Calculated properties

We ran DFT (r2SCAN) on mawbyite (PbFe2(AsO4)2(OH)2) and found that its compression modulus is 94 GPa.
We ran r²SCAN+rVV10 on cubic perovskite lead manganite and found that its ρ is 9.28 g/cc, its decomposition energy (negative if stable) is 97 meV/atom and its cohesive energy is 4.73 eV per atom.
When Li6Ge3IrO12 [P1] is calculated with DFT (r2SCAN), the formation energy is -1.82 eV per atom.
When orthorhombic Ni6P [#63] is calculated with DFT (PBE), the largest atom-resolved magnetic moment is 0.32 Bohr magnetons, the magnetisation μ_0M is 0.00 T, the absolute spin polarisation at the Fermi level is 0.0 % and the energy change from FM to the most stable non-FM ordering is -1 meV per magnetic atom.
When cubic LiNiAc2O6 [#225] is calculated with DFT (r2SCAN), the ρ is 8.74 g/cc, the decomposition energy (negative if stable) is -1 meV/atom, the cohesive energy is 5.54 eV per atom and the DOS(E_F) is 0.77 per eV per atom.
We ran r²SCAN linear response on trigonal HfMnSb2 [#164] (transition: Curie) and found that its θ_CW (linear response) is 470 K, its linear-response magnon bandwidth W is 104 meV and its spin wave stiffness coefficient calculated by the linear-response method is 255 meV Å².
When orthorhombic Cs2LiAsO4 [#36] is calculated with DFT (r2SCAN), the theoretical band gap is 4.78 eV.
When Hf6Ta4Co7 [I4/mmm] is calculated with DFT (r2SCAN), the largest atom-resolved magnetic moment is 1.51 Bohr magnetons, the magnetisation μ_0M is 0.00 T, the absolute spin polarisation at the Fermi level is 0.0 % and the energy change from FM to the most stable non-FM ordering is -1 meV per magnetic atom.